Relaxed structures from a DFT study of Al(Me-amd) adsorbed on Al-terminated Ni2Al3(10-11)

They can include metastable forms and reference structures, such as a clean host or a free molecule. Learned potentials proposed many of the starting structures, and made any amorphous part.

A slab (Al61C4H9N2Ni30), relaxed in rev-vdW-DF2 with the first 50 atoms held:
106
Lattice="11.7163 0 0 -5.5533 10.3166 0 0 0 25" pbc="T T F"
Al 5.361 1.13 6
Al 1.908 3.193 6
Al -1.546 5.256 6
Al 6.716 7.32 6
Al 3.262 9.383 6
Al 2.685 0.572 6.107
Al 8.154 1.882 6.054
Al -0.769 2.635 6.107
Al 4.7 3.946 6.054
Al 7.493 4.698 6.107
Al 1.246 6.009 6.054
Al 4.039 6.762 6.107
Al -2.208 8.072 6.054
Al 0.585 8.825 6.107
Al 6.055 10.136 6.054
Ni 9.837 0.777 7.418
Ni 6.383 2.841 7.418
Ni 2.929 4.904 7.418
Ni -0.524 6.967 7.418
Ni -3.978 9.031 7.418
Ni 7.162 0.221 7.528
Ni 3.708 2.284 7.528
Ni 0.254 4.348 7.528
Ni -3.2 6.411 7.528
Ni 5.063 8.474 7.528
Al 2.598 0.427 8.839
Al -0.856 2.49 8.839
Al 7.407 4.553 8.839
Al 3.953 6.617 8.839
Al 0.499 8.68 8.839
Al 5.391 1.179 8.892
Al 8.184 1.932 8.946
Al 1.937 3.243 8.892
Al 4.73 3.995 8.946
Al -1.517 5.306 8.892
Al 1.276 6.059 8.946
Al 6.746 7.369 8.892
Al -2.178 8.122 8.946
Al 3.292 9.433 8.892
Al 6.085 10.185 8.946
Ni 7.074 0.074 10.257
Ni 3.62 2.138 10.257
Ni 0.166 4.201 10.257
Ni -3.287 6.264 10.257
Ni 4.975 8.328 10.257
Ni 0.945 1.582 10.366
Ni 9.207 3.645 10.366
Ni 5.753 5.708 10.366
Ni 2.299 7.771 10.366
Ni -1.155 9.835 10.366
Al 8.107 1.8 11.641
Al 4.629 3.864 11.646
Al 6.019 10.039 11.627
Al 2.62 0.44 11.704
Al -0.831 2.531 11.719
Al 7.417 4.57 11.709
Al 1.169 5.929 11.681
Al 3.965 6.623 11.71
Al -2.249 7.967 11.68
Al 0.512 8.717 11.73
Al 3.329 9.476 11.739
Al 5.413 1.231 11.752
Al 1.953 3.287 11.783
Al -1.488 5.356 11.78
Al 6.767 7.403 11.758
Ni 2.246 7.644 13.121
Ni 9.893 0.827 13.221
Ni 0.838 1.396 13.15
Ni 9.114 3.451 13.23
Ni 5.64 5.506 13.172
Ni -0.478 7.078 13.25
Ni -1.261 9.671 13.171
Ni 6.413 2.938 13.263
Ni 2.904 4.992 13.327
Ni -3.903 9.075 13.256
Al 5.31 1.139 14.44
Al 7.96 1.56 14.395
Al 4.499 3.697 14.435
Al 3.317 9.35 14.443
Al 5.935 9.849 14.39
Al 2.695 0.629 14.459
Al -0.817 2.523 14.479
Al 1.799 3.207 14.514
Al 7.528 4.746 14.474
Al -1.549 5.269 14.49
Al 4.098 6.813 14.459
Al 6.733 7.266 14.45
Al 0.69 8.957 14.528
Al 1.216 6.065 14.572
Al -2.34 7.904 14.625
N 0.257 3.322 15.901
C -0.425 4.648 16.187
Al -0.449 7.54 16.337
N 0.546 5.773 16.387
H 1.018 1.526 16.725
C 0.55 2.458 17.081
H 9.604 3.708 17.194
H 2.257 4.849 17.286
C -1.387 4.52 17.369
H -1.968 5.45 17.482
C 1.525 5.649 17.491
H -0.365 2.188 17.629
H 2.084 6.594 17.58
H 1.252 2.935 17.781
H -0.884 4.317 18.331
H 1.033 5.448 18.456

A slab (Al61C4H9N2Ni30), relaxed in rev-vdW-DF2 with the first 50 atoms held:
106
Lattice="11.7163 0 0 -5.5533 10.3166 0 0 0 25" pbc="T T F"
Al 5.361 1.13 6
Al 1.908 3.193 6
Al -1.546 5.256 6
Al 6.716 7.32 6
Al 3.262 9.383 6
Al 2.685 0.572 6.107
Al 8.154 1.882 6.054
Al -0.769 2.635 6.107
Al 4.7 3.946 6.054
Al 7.493 4.698 6.107
Al 1.246 6.009 6.054
Al 4.039 6.762 6.107
Al -2.208 8.072 6.054
Al 0.585 8.825 6.107
Al 6.055 10.136 6.054
Ni 9.837 0.777 7.418
Ni 6.383 2.841 7.418
Ni 2.929 4.904 7.418
Ni -0.524 6.967 7.418
Ni -3.978 9.031 7.418
Ni 7.162 0.221 7.528
Ni 3.708 2.284 7.528
Ni 0.254 4.348 7.528
Ni -3.2 6.411 7.528
Ni 5.063 8.474 7.528
Al 2.598 0.427 8.839
Al -0.856 2.49 8.839
Al 7.407 4.553 8.839
Al 3.953 6.617 8.839
Al 0.499 8.68 8.839
Al 5.391 1.179 8.892
Al 8.184 1.932 8.946
Al 1.937 3.243 8.892
Al 4.73 3.995 8.946
Al -1.517 5.306 8.892
Al 1.276 6.059 8.946
Al 6.746 7.369 8.892
Al -2.178 8.122 8.946
Al 3.292 9.433 8.892
Al 6.085 10.185 8.946
Ni 7.074 0.074 10.257
Ni 3.62 2.138 10.257
Ni 0.166 4.201 10.257
Ni -3.287 6.264 10.257
Ni 4.975 8.328 10.257
Ni 0.945 1.582 10.366
Ni 9.207 3.645 10.366
Ni 5.753 5.708 10.366
Ni 2.299 7.771 10.366
Ni -1.155 9.835 10.366
Al 8.098 1.798 11.621
Al -2.254 7.968 11.643
Al 2.611 0.456 11.726
Al 5.416 1.212 11.738
Al -0.84 2.514 11.704
Al 4.629 3.851 11.672
Al 7.409 4.582 11.697
Al 1.216 5.905 11.678
Al 3.972 6.658 11.748
Al 6.779 7.413 11.747
Al 0.504 8.685 11.697
Al 3.316 9.489 11.749
Al 6.008 10.06 11.665
Al 1.958 3.295 11.791
Al -1.476 5.332 11.784
Ni 9.084 3.461 13.141
Ni 5.638 5.553 13.148
Ni -1.265 9.635 13.138
Ni 6.434 2.89 13.194
Ni 2.202 7.636 13.155
Ni 9.891 0.876 13.27
Ni 0.85 1.445 13.274
Ni 3.015 4.959 13.253
Ni -0.474 7.021 13.283
Ni -3.936 9.099 13.261
Al 5.3 1.112 14.422
Al 7.966 1.608 14.39
Al -0.759 2.715 14.438
Al 6.671 7.296 14.431
Al 0.615 8.892 14.449
Al 3.277 9.365 14.442
Al 2.723 0.529 14.508
Al 2.125 3.107 14.545
Al 7.468 4.712 14.454
Al -1.674 5.276 14.501
Al 1.203 5.887 14.508
Al -2.336 7.849 14.452
Al 5.914 9.896 14.463
Al 4.768 3.755 14.58
Al 3.99 6.778 14.632
N -0.743 4.118 15.856
C 0.568 4.794 16.184
Al 3.41 4.879 16.349
N 1.692 3.827 16.364
H 9.219 3.222 16.641
C -1.602 3.743 17.018
H 0.804 2.081 17.237
H -0.409 6.452 17.198
C 0.405 5.732 17.381
C 1.575 2.838 17.46
H 1.327 6.318 17.533
H 2.535 2.308 17.562
H -1.951 4.629 17.57
H -1.086 3.069 17.717
H 0.181 5.21 18.328
H 1.339 3.317 18.425

A slab (Al61C4H9N2Ni30), relaxed in rev-vdW-DF2 with the first 50 atoms held:
106
Lattice="11.7163 0 0 -5.5533 10.3166 0 0 0 25" pbc="T T F"
Al 5.361 1.13 6
Al 1.908 3.193 6
Al -1.546 5.256 6
Al 6.716 7.32 6
Al 3.262 9.383 6
Al 2.685 0.572 6.107
Al 8.154 1.882 6.054
Al -0.769 2.635 6.107
Al 4.7 3.946 6.054
Al 7.493 4.698 6.107
Al 1.246 6.009 6.054
Al 4.039 6.762 6.107
Al -2.208 8.072 6.054
Al 0.585 8.825 6.107
Al 6.055 10.136 6.054
Ni 9.837 0.777 7.418
Ni 6.383 2.841 7.418
Ni 2.929 4.904 7.418
Ni -0.524 6.967 7.418
Ni -3.978 9.031 7.418
Ni 7.162 0.221 7.528
Ni 3.708 2.284 7.528
Ni 0.254 4.348 7.528
Ni -3.2 6.411 7.528
Ni 5.063 8.474 7.528
Al 2.598 0.427 8.839
Al -0.856 2.49 8.839
Al 7.407 4.553 8.839
Al 3.953 6.617 8.839
Al 0.499 8.68 8.839
Al 5.391 1.179 8.892
Al 8.184 1.932 8.946
Al 1.937 3.243 8.892
Al 4.73 3.995 8.946
Al -1.517 5.306 8.892
Al 1.276 6.059 8.946
Al 6.746 7.369 8.892
Al -2.178 8.122 8.946
Al 3.292 9.433 8.892
Al 6.085 10.185 8.946
Ni 7.074 0.074 10.257
Ni 3.62 2.138 10.257
Ni 0.166 4.201 10.257
Ni -3.287 6.264 10.257
Ni 4.975 8.328 10.257
Ni 0.945 1.582 10.366
Ni 9.207 3.645 10.366
Ni 5.753 5.708 10.366
Ni 2.299 7.771 10.366
Ni -1.155 9.835 10.366
Al 1.207 5.913 11.626
Al -2.262 7.973 11.629
Al 2.621 0.471 11.726
Al 8.076 1.796 11.693
Al -0.849 2.509 11.736
Al 4.652 3.847 11.666
Al 3.95 6.631 11.675
Al 6.766 7.434 11.734
Al 0.515 8.686 11.684
Al 6.001 10.075 11.655
Al 5.413 1.228 11.761
Al 1.962 3.284 11.794
Al 7.441 4.58 11.757
Al -1.48 5.333 11.754
Al 3.32 9.474 11.77
Ni 5.678 5.607 13.096
Ni -1.258 9.63 13.131
Ni 9.09 3.448 13.228
Ni 3 4.995 13.249
Ni -0.46 7.02 13.239
Ni 2.176 7.586 13.155
Ni -3.946 9.097 13.236
Ni 9.855 0.873 13.308
Ni 0.884 1.401 13.279
Ni 6.393 2.915 13.264
Al -1.582 5.244 14.448
Al 1.096 5.697 14.398
Al 4.093 6.89 14.39
Al 6.739 7.294 14.436
Al -2.345 7.799 14.397
Al 0.607 8.871 14.431
Al 5.858 9.837 14.42
Al 2.683 0.439 14.501
Al 5.329 1.103 14.462
Al -0.697 2.715 14.497
Al 2.029 3.17 14.547
Al 4.695 4.008 14.522
Al 3.186 9.385 14.468
Al 8.011 1.677 14.637
Al 7.487 4.735 14.615
N 3.829 1.198 15.889
C 3.318 2.563 16.212
Al 6.512 3.018 16.346
N 4.513 3.499 16.399
H -0.902 9.752 16.729
C 4.188 0.373 17.074
H 3.357 5.181 17.052
H 1.615 1.777 17.279
C 4.27 4.624 17.329
H 5.119 5.323 17.271
C 2.398 2.537 17.433
H 1.883 3.497 17.573
H 3.304 0.118 17.68
H 4.926 0.891 17.71
H 2.929 2.295 18.371
H 4.172 4.286 18.372

A slab (Al61C4H9N2Ni30), relaxed in rev-vdW-DF2 with the first 50 atoms held:
106
Lattice="11.7163 0 0 -5.5533 10.3166 0 0 0 25" pbc="T T F"
Al 5.361 1.13 6
Al 1.908 3.193 6
Al -1.546 5.256 6
Al 6.716 7.32 6
Al 3.262 9.383 6
Al 2.685 0.572 6.107
Al 8.154 1.882 6.054
Al -0.769 2.635 6.107
Al 4.7 3.946 6.054
Al 7.493 4.698 6.107
Al 1.246 6.009 6.054
Al 4.039 6.762 6.107
Al -2.208 8.072 6.054
Al 0.585 8.825 6.107
Al 6.055 10.136 6.054
Ni 9.837 0.777 7.418
Ni 6.383 2.841 7.418
Ni 2.929 4.904 7.418
Ni -0.524 6.967 7.418
Ni -3.978 9.031 7.418
Ni 7.162 0.221 7.528
Ni 3.708 2.284 7.528
Ni 0.254 4.348 7.528
Ni -3.2 6.411 7.528
Ni 5.063 8.474 7.528
Al 2.598 0.427 8.839
Al -0.856 2.49 8.839
Al 7.407 4.553 8.839
Al 3.953 6.617 8.839
Al 0.499 8.68 8.839
Al 5.391 1.179 8.892
Al 8.184 1.932 8.946
Al 1.937 3.243 8.892
Al 4.73 3.995 8.946
Al -1.517 5.306 8.892
Al 1.276 6.059 8.946
Al 6.746 7.369 8.892
Al -2.178 8.122 8.946
Al 3.292 9.433 8.892
Al 6.085 10.185 8.946
Ni 7.074 0.074 10.257
Ni 3.62 2.138 10.257
Ni 0.166 4.201 10.257
Ni -3.287 6.264 10.257
Ni 4.975 8.328 10.257
Ni 0.945 1.582 10.366
Ni 9.207 3.645 10.366
Ni 5.753 5.708 10.366
Ni 2.299 7.771 10.366
Ni -1.155 9.835 10.366
Al 8.103 1.789 11.645
Al 4.642 3.853 11.619
Al 6.025 10.067 11.649
Al 2.617 0.456 11.736
Al -0.837 2.522 11.729
Al 7.422 4.587 11.706
Al 1.177 5.923 11.668
Al 3.959 6.632 11.665
Al 6.767 7.429 11.741
Al -2.258 7.963 11.705
Al 3.336 9.479 11.75
Al 5.404 1.21 11.752
Al 1.954 3.296 11.781
Al -1.477 5.34 11.769
Al 0.512 8.7 11.751
Ni 5.642 5.535 13.104
Ni 2.231 7.616 13.139
Ni 6.407 2.885 13.217
Ni 9.074 3.486 13.181
Ni 3.001 5.014 13.208
Ni -1.236 9.645 13.205
Ni 9.895 0.855 13.27
Ni 0.827 1.442 13.266
Ni -0.506 7.015 13.264
Ni -3.921 9.114 13.262
Al 5.383 1.071 14.446
Al 8.015 1.667 14.445
Al 4.565 3.724 14.394
Al 4.141 6.866 14.397
Al 6.839 7.209 14.414
Al 3.207 9.395 14.446
Al 5.885 9.797 14.414
Al 2.711 0.603 14.524
Al -0.825 2.699 14.49
Al 1.99 3.189 14.513
Al 7.376 4.641 14.486
Al -1.841 5.394 14.476
Al 1.188 5.882 14.498
Al 0.621 8.741 14.638
Al -2.32 8.067 14.705
N 1.107 4.369 15.846
C -0.266 3.869 16.164
Al -0.626 7.019 16.307
N -1.192 5.064 16.354
H 2.835 5.248 16.712
C 1.916 4.736 17.041
H 8.855 3.932 17.088
H 0.523 2.143 17.19
C -2.275 4.837 17.335
H -2.965 5.694 17.307
C -0.233 2.925 17.371
H -1.195 2.414 17.514
H 2.215 3.849 17.621
H 1.363 5.431 17.698
H 0.024 3.428 18.319
H -1.889 4.732 18.361
